formula & system & theory & remark & result \\
\hline
(2×1)-reconstructed Si(100) carrying one H on every dimer atom & etch step H2O2(g) → H2O (near the surface, with no covalent bond to it) + O (on the site's own Si and its neighbour Ge), with the surface's Si-Ge (the named bond) parted (the first reaction of H2O2 near the Si-Ge dimer bond of (*Ge)2(*GeH)SiH; Ge in place of three of the site's Si neighbours), A = 1.18 nm² per surface cell & transition-state theory on HSE06-D3(BJ)//r2SCAN+rVV10 with a ωB97M-V cluster correction & r2SCAN+rVV10 missed its lab check on barriers; another bond may react more easily & log10 of the rate per empty site in s⁻¹ for gas-phase reactant at 1 Torr crossing the barrier at 25 °C -15.9; log10 of the rate per empty site in s⁻¹ for gas-phase reactant at 1 Torr crossing the barrier at 250 °C -8.0; log10 of the rate per empty site in s⁻¹ for gas-phase reactant at 1 Torr crossing the barrier at 600 °C -3.6; log10 of the unimolecular rate constant in s⁻¹ at 25 °C, adsorbed state to transition state -9.4; log10 of the unimolecular rate constant in s⁻¹ at 250 °C, adsorbed state to transition state -0.3 \\
single-silanol-terminated (101) surface of α-cristobalite SiO$_2$ with a hydroxyl density of 4.9 nm⁻² & etch step (*O)3SiF + COF2(g) → (*O)2SiF2 + *OCOF (COF2 breaking the Si-O back bond), 1.63 nm² slab model & transition-state theory on HSE06-D3(BJ)//r2SCAN+rVV10 with a ωB97M-V cluster correction & r2SCAN+rVV10 missed its lab check on barriers & log10 reaction rate (s⁻¹ per free site, from gas, 1 Torr, 25 °C) -27.4; log10 reaction rate (s⁻¹ per free site, from gas, 1 Torr, 250 °C) -15.3; log10 reaction rate (s⁻¹ per free site, from gas, 1 Torr, 600 °C) -8.7; common logarithm of the rate coefficient in s⁻¹ for crossing the barrier from the adsorbed state at 25 °C -22.6; common logarithm of the rate coefficient in s⁻¹ for crossing the barrier from the adsorbed state at 250 °C -8.0; common logarithm of the rate coefficient in s⁻¹ for crossing the barrier from the adsorbed state at 600 °C -0.3 \\
clean Si(001)-(2×1) & reaction NH3(g) → NH2* + H* (dissociative adsorption; NH2 goes to the Si atom and H to the Ge atom) at the two atoms of one dimer (bare Si and bare Ge), lateral cell area of 2.36 nm² & transition-state theory on rev-vdW-DF2//r2SCAN+rVV10 & r2SCAN+rVV10 missed its lab check on barriers & base-10 logarithm of the per-site rate (s⁻¹, per free site) of barrier crossing from the gas at 1 Torr and 400 °C 4.6; base-10 logarithm of the per-site rate (s⁻¹, per free site) of barrier crossing from the gas at 1 Torr and 600 °C 4.0; base-10 logarithm of the per-site rate (s⁻¹, per free site) of barrier crossing from the gas at 1 Torr and 800 °C 3.8; base-10 logarithm of the per-site rate (s⁻¹, per free site) of barrier crossing from the gas at 1 Torr and 1000 °C 3.6; log10 of the rate coefficient in s⁻¹ for crossing the barrier out of the adsorbed state at 400 °C 5.0; log10 of the rate coefficient in s⁻¹ for crossing the barrier out of the adsorbed state at 600 °C 6.8 \\